* Ba2SrCa [F-43m], (110) surface, 6.6 Å film: DFT (PBEsol) (remark: doubtful) density of states within about 0.2 eV of the Fermi level 1.423 states/eV per atom
* aluminium nitride [R3m], As$_{\mathrm{N}}$ defect (site 2 of 5), 1 in 35: PBEsol+D4 substitution energy 5.29 eV
* Au6AgIn3 [P21/m], (001) surface, 10.1 Å film: MS0 computed band gap 0.00 eV
* Mg2SnSiN4 [I-42m]: HSE06 hybrid DFT formation energy -0.73 eV/atom
* Al$_2$Fe$_{25}$ [R$\bar{3}$m], far pair: MEAM (force field) (remark: doubtful: the cells may differ in a second way, such as a distortion that only some of them made, so their differences needn't come from the stated change) interaction energy of the pair (negative for attraction) -0.030 eV
* Sr$_3$SeTe$_2$(010) [Immm], 13.0 Å film: DFT (PBEsol) computed smallest direct gap 1.733 eV
* BaCdBiF, film with its surfaces parallel to the (100) planes, about 9 Å thick (on the ordered crystal's own axes), with As for the outermost Bi: HISS ionization potential 2.93 eV
* SrPtAu$_{11}$ [P$\bar{1}$]: r2SCAN meta-GGA lattice constant a 5.679 Å, lattice constant b 7.120 Å, lattice constant c 7.229 Å
* ScZrIrAg [F-43m], neutral Ir vacancy, 32-atom cell: mBEEF (remark: doubtful: the cell isn't fully relaxed) density of states within about 0.4 eV of the Fermi level 0.724 states/eV per atom
* Pd8Al2Sb [C2/m], (100) surface, 19.8 Å film: r²SCAN+SOC density of states within about 0.2 eV of the Fermi level 0.404 states/eV per atom
* Mg2C [Fm-3m], Pd substituting for Mg, 1 in 32: r²SCAN+D3(BJ) (remark: doubtful: it includes the strain energy of another functional's geometry) substitution energy 2.01 eV
* Ti$_2$CrIr [P4/mmm]: MACE-MPA-0 (machine-learned potential) elastic constant C44 60.99 GPa, Poisson's ratio (Hill average) 0.339, longitudinal speed of sound in a polycrystal 5.566 km/s, transverse speed of sound in a polycrystal 2.747 km/s, elastic Debye temperature 378.4 K
* Y5Co2Cu [Fmmm], neutral Cu vacancy, 32-atom cell: r2SCAN meta-GGA mean outward shift of the defect site's first shell of neighbours 0.044 Å, largest shift of a host atom 0.162 Å
* CrBO$_4$ [I$\bar{4}$]: DFT (PBEsol) bulk modulus 29 GPa
* Pd$_2$Au$_4$In$_3$(001) [C2/c], 5.1 Å film: HSE06 hybrid DFT (remark: doubtful: it includes the strain energy of another functional's geometry) surface energy 0.72 J/m2
* IrCo2Ni [P-6m2]: DFT-LDA magnetic moment 1.08 μB/atom